DFT results

formula, case, method, result
wurtz-kesterite Li2CoSnS4, "Zn incorporated on the Li sublattice (site 2 of 2), 1/8 substitution", DFT (r2SCAN), cell spin magnetic moment 11 Bohr magnetons; largest local spin magnetic moment μ_spin 2.381 Bohr magnetons
L21 HfPd2Al, "(110) face, d_slab = 6.7 Å", DFT (r2SCAN), "near-Fermi-level density of states (DOS, window half-width ≈ 0.2 eV) 0.410 states/eV per atom"